With HSE06, we obtain for interstitial Zn in GaAl3P4 (P-43m) (an ordered alloy) (remark: a further charge may be stable; a lower state may be missing; the guest may have taken a host atom's site; this method missed its lab check) a minimum stable charge q_min of 0.00 e.
Calculations on substitutional vanadium on the Si site in orthorhombic Si₂CN₄ (Aea2) with HSE06 (remark: the carriers may be the host's own; a charge may not be stable; this method missed its lab check) yield a minimum stable charge q_min of -2 e.